Task: estimate the r²SCAN result for hexagonal C2 S1 Se1 Ti4 [P-6m2, hexagonal].
Answer: cell volume per atom 12.9 Å^3/atom